formula	symmetry	method	α²F-weighted log-average phonon energy from r2SCAN [meV]	London magnetic penetration depth of the defect-free crystal from r2SCAN [nm]	ξ_0 (clean limit, r2SCAN) [nm]	relative spread of the superconducting gap Δ_k across the Fermi surface in r2SCAN [%]	twice the first moment of the Eliashberg function α²F(ω) in r2SCAN [meV²]
W2Tc5Ge2	I4/mmm	r2SCAN	16.8	55	46	70	296